Crystal, Symmetry, Functional, Remark, ΔHf [eV atom⁻¹]
KNa2H3Cl6, C2/m, TM, doubtful: it includes the strain energy of another functional's geometry, -1.20
PoGa2Se4, I4/m, GGA-PBEsol, -, -0.44
GaAlPSb, Cm, GGA-PBEsol, -, -0.24
Mg2SeIBr, C2/m, MS0, doubtful: it includes the strain energy of another functional's geometry, -1.40
Mg2HgZnS4, I-42m, GGA-PBEsol, -, -0.96
Ta5Nb4Ru, P4/mmm, MS0, doubtful: it includes the strain energy of another functional's geometry, -0.11
ScHfCu, I4mm, HSE, doubtful: it includes the strain energy of another functional's geometry, -0.06
Mg8Ru4Al3In, Imm2, r²SCAN, -, -0.19